Computed values

Crystal	Case	Method	Remark	Zr 3d5/2 binding energy shift relative to the substrate peak [eV]
hydroxyl-covered monoclinic ZrO2(-111) with a bridging OH density of 4.5 × 10¹⁴ cm⁻²	Zr atom (in C6H17N2OZr; bonded to 2 N and O, and to 2 O of the surface) of the adsorbed product of the step O-Zr(NEtMe)3* + H2O → O-Zr(NEtMe)2(OH)* + HNEtMe (earlier: Zr(NEtMe)4 binds at O-H and loses NEtMe as HNEtMe), adsorbed at a surface density of 0.75 × 10¹⁴ per cm²	HSE06 ΔSCF on r2SCAN+rVV10 geometries	its lab check passed, but had no case like this; the product may have lower forms; less sure for a transition metal in a compound	-0.53